Calculated properties

Calculations on ordered MgSe₀.₂₅Te₀.₇₅ (P3m1, No. 156) ((0001) plane strained biaxially by -0.5%) with HSE06@PBE yield a calculated smallest direct gap of 2.871 eV.